First-principles data

magnesium-doped HfO2 in the polar Pca2_1 phase, Mg on 3.12% of cation sites with compensating V_O on 1.56% of O sites (film orientation (111), biaxial strain -2%, alloy model: one Hf31MgO63 SQS, domain state: single, tensor axes: 1 = long axis, 3 = P direction from the fluorite reference) was studied in GGA-PBEsol (remark: not checked against measurements), where its elastic stiffness C11 equals 419 GPa, its elastic stiffness C22 equals 401 GPa, its elastic stiffness C33 equals 390 GPa, its elastic stiffness C23 equals 139 GPa, its elastic stiffness C13 equals 137 GPa and its elastic stiffness C12 equals 173 GPa.

Hf0.5Zr0.5O2 in the polar orthorhombic phase (space group Pca2_1, No. 29) with uncompensated V_O on 1.56% of O sites (film orientation (001), biaxial strain 0%, alloy model: one Hf16Zr16O63 SQS, domain state: single, tensor axes: 1 = long axis, 3 = P direction from the fluorite reference) was studied in DFT-LDA (remark: not checked against measurements), where its elastic stiffness C11 equals 412 GPa, its elastic stiffness C22 equals 397 GPa, its elastic stiffness C33 equals 367 GPa, its elastic stiffness C23 equals 132 GPa, its elastic stiffness C13 equals 131 GPa and its elastic stiffness C12 equals 170 GPa.

polar orthorhombic ZrO2 with Ce substituting for 12.5% of the cations (film orientation (111), biaxial strain 0%, alloy model: one Zr28Ce4O64 SQS, domain state: single, tensor axes: 1 = long axis, 3 = P direction from the fluorite reference) was studied in GGA-PBEsol (remark: not checked against measurements), where its elastic stiffness C11 equals 339 GPa, its elastic stiffness C22 equals 367 GPa, its elastic stiffness C33 equals 362 GPa, its elastic stiffness C23 equals 133 GPa, its elastic stiffness C13 equals 118 GPa and its elastic stiffness C12 equals 141 GPa.

Within DFT-LDA, polar orthorhombic ZrO2 with Ti substituting for 12.5% of the cations (film orientation (111), biaxial strain -2%, alloy model: one Zr28Ti4O64 SQS, domain state: single, tensor axes: 1 = long axis, 3 = P direction from the fluorite reference) (remark: not checked against measurements) is found to have an elastic stiffness C11 of 435 GPa, an elastic stiffness C22 of 398 GPa, an elastic stiffness C33 of 358 GPa, an elastic stiffness C23 of 133 GPa, an elastic stiffness C13 of 139 GPa and an elastic stiffness C12 of 188 GPa.

Sc-doped wurtzite AlN with Sc on 50% of cation sites, confined to alternate (0001) planes (Al24Sc24N48 supercell, zero stress, monodomain) was studied in r2SCAN+rVV10, where its elastic stiffness C11 equals 281 GPa, its elastic stiffness C12 equals 126 GPa, its elastic stiffness C13 equals 134 GPa, its elastic stiffness C33 equals 202 GPa and its elastic stiffness C44 equals 74 GPa.

polar orthorhombic (Pca21) Hf0.5Zr0.5O2 with Ti on 6.25% of the cation sites ((111) film at 0% biaxial strain, one quasi-random Hf15Zr15Ti2O64 cell, single domain, axis 1 the long one and 3 along the polarization as counted from fluorite) was studied in r2SCAN meta-GGA (remark: not checked against measurements), where its elastic stiffness C11 equals 295 GPa, its elastic stiffness C22 equals 381 GPa, its elastic stiffness C33 equals 377 GPa, its elastic stiffness C23 equals 113 GPa, its elastic stiffness C13 equals 71 GPa and its elastic stiffness C12 equals 103 GPa.

Within GGA-PBEsol, wurtzite ZnO with Be on 8.33% of the cation sites ((0001) film at 0% biaxial strain, one quasi-random Zn44Be4O48 cell, single domain) (remark: not checked against measurements) is found to have an elastic stiffness C11 of 212 GPa, an elastic stiffness C12 of 124 GPa, an elastic stiffness C13 of 110 GPa, an elastic stiffness C33 of 227 GPa and an elastic stiffness C44 of 40 GPa.

Within r2SCAN meta-GGA, wurtzite-structure AlN with 16.7% of its cation sites occupied by La (single-domain (0001) epitaxial film, +2% biaxial strain, alloy modeled by one Al40La8N48 SQS) (remark: not checked against measurements) is found to have an elastic stiffness C11 of 262 GPa, an elastic stiffness C12 of 106 GPa, an elastic stiffness C13 of 98 GPa, an elastic stiffness C33 of 279 GPa and an elastic stiffness C44 of 86 GPa.